DFT results

Within LAK, AgPtTi in I4mm (remark: doubtful: it includes the strain energy of another functional's geometry) is found to have a ΔH_f of -0.48 eV atom⁻¹.

Within r²SCAN, Cu2InMnSe4 in I-42m is found to have a ΔH_f of -0.56 eV atom⁻¹.

Within vdW-DF3-opt2, Si3GeS4 in Cm is found to have a ΔH_f of -0.45 eV atom⁻¹.

Within PBEsol, HgPb2S3 in C2/m is found to have a ΔH_f of -0.39 eV atom⁻¹.

Within r²SCAN, TaNbAg in P4/nmm is found to have a ΔH_f of 0.14 eV atom⁻¹.

Within PET-OMAD-S (machine-learned potential), BaBeSi in Pnma is found to have a ΔH_f of -0.22 eV atom⁻¹.

Within r²SCAN-L, ScNiRh2B2 in Cccm is found to have a ΔH_f of -0.57 eV atom⁻¹.

Within HSE06, Ag3S3SeV in R3m is found to have a ΔH_f of -0.48 eV atom⁻¹.

Hf4NiSi in I422 was studied in r²SCAN, where its ΔH_f equals -0.51 eV atom⁻¹.

Within RPA@r²SCAN, Ti2AlCu in P4/mmm is found to have a ΔH_f of -0.22 eV atom⁻¹.

In the lab, GeMo3 (Pm-3n) shows a formation enthalpy of -21 kJ/mol. A15 GeMo3 was studied in SCAN, where its ΔH_f equals -0.19 eV atom⁻¹.

Ge2NiSnSr in I4mm was studied in PBEsol, where its ΔH_f equals -0.48 eV atom⁻¹.